compound  system  method  remark  result
polar o-phase (Pca21) ZrO$_2$ (001) film with 6 layers of metal ions and vacuum on both sides  polar axis c, 1×2 cell, with 3 × (F⁻ added on the positive face and O replaced by F on the negative face) per 53 Å² cell  one-shot HSE06 on r2SCAN+rVV10 orbitals and geometries  not checked against measurements; the k-mesh can miss a band edge  IP of the P+ surface 8.04 eV; IP (P⁻ surface) 8.35 eV; electron affinity E$_{vac}$ − E$_C$ on the side with positive bound polarization charge 2.70 eV; electron affinity χ of the negatively poled surface 3.01 eV; theoretical energy band gap (counting any surface states) 5.3 eV
a free-standing (110) film of 5 cation layers cut from polar orthorhombic (Pmn21) HfO2  indexed on a 3.4 × 5.1 × 3.8 Å cell, bare  one-shot HSE06 on r2SCAN+rVV10 orbitals and geometries  this method missed its lab check; the k-mesh can miss a band edge  ionization energy from the bulk VBM averaged over both surfaces 7.94 eV
a free-standing (001) film of 3 cation layers cut from monoclinic (P21/c) Hf0.5Zr0.5O2  Hf and Zr in alternate planes, bare  HSE06 on r2SCAN+rVV10 geometries  this method missed its lab check; it may have no barrier to the lower form; only metastable; the k-mesh can miss a band edge  ionisation energy from the bulk band edge (face with the higher vacuum level) 8.47 eV; ionization energy from the bulk VBM at the surface with the lower vacuum level 8.18 eV